DFT results

One impact of a neutral 35 eV Ar atom on clean monoclinic HfO2(-111) surface (incident along the normal, on a line that passes 0.80 Å from O 1.2 Å below the top and 1.59 Å from Hf 1.2 Å below the top, slab at 0 K, at the moment of the greatest force on the projectile) was studied in RPBE on r2SCAN geometries (remark: not checked against measurements; one trajectory, not a mean), where its potential energy relative to the slab at rest and the projectile at infinity equals 17.55 eV. Within r2SCAN, one impact of a neutral 50 eV Ar atom on single layer of MoS2 (incident along the normal, aimed at a point 0.1 Å from the highest atom, which is S, on a line that passes 0.10 Å from S at the top and 1.73 Å from Mo 1.6 Å below the top, slab at 0 K, at the moment of the greatest force on the projectile) (remark: not checked against measurements; one trajectory, not a mean) is found to have a potential energy relative to the slab at rest and the projectile at infinity of 23.50 eV. Within r2SCAN+rVV10 on r2SCAN geometries, one impact of a neutral 6.8 eV Xe atom on clean (111)-oriented platinum surface (incident at 45° from the normal, on a line that passes 0.94 Å from Pt at the top and 1.90 Å from Pt at the top, slab at 0 K, at the moment of the greatest force on the projectile) (remark: not checked against measurements; one trajectory, not a mean) is found to have a potential energy relative to the slab at rest and the projectile at infinity of 1.39 eV. Within RPBE on r2SCAN geometries, one impact of a neutral 35 eV Ar atom on clean (110)-oriented tungsten surface (incident along the normal, on a line that passes 0.87 Å from W at the top and 0.84 Å from W 2.1 Å below the top, slab at 0 K, at the moment of the greatest force on the projectile) (remark: not checked against measurements; one trajectory, not a mean) is found to have a potential energy relative to the slab at rest and the projectile at infinity of 22.82 eV. Within r2SCAN, one impact of a neutral 5 eV O atom on clean (111)-oriented copper surface (incident along the normal, aimed at a point 0.1 Å from the highest Cu atom, on a line that passes 0.10 Å from Cu at the top and 1.36 Å from Cu 2.1 Å below the top, slab at 0 K, at the moment of the greatest force on the projectile) (remark: not checked against measurements; one trajectory, not a mean) is found to have a potential energy relative to the slab at rest and the projectile at infinity of 3.84 eV. One impact of a neutral 25 eV Ar atom on Si(100)-(2×1):Cl with one Cl per dimer Si atom (incident along the normal, on a line that passes 0.51 Å from Cl 1.9 Å above the top and 0.27 Å from Si at the top, slab at 0 K, at the moment of the greatest force on the projectile) was studied in PBEsol on r2SCAN geometries (remark: not checked against measurements; one trajectory, not a mean), where its potential energy relative to the slab at rest and the projectile at infinity equals 11.47 eV. One impact of a neutral 14 eV Ar atom on graphite cut parallel to the (0001) plane (incident at 45° from the normal, on a line that passes 1.47 Å from C at the top and 0.92 Å from C at the top, slab at 0 K, at the moment of the greatest force on the projectile) was studied in PBEsol on r2SCAN geometries (remark: not checked against measurements; one trajectory, not a mean), where its potential energy relative to the slab at rest and the projectile at infinity equals 4.31 eV.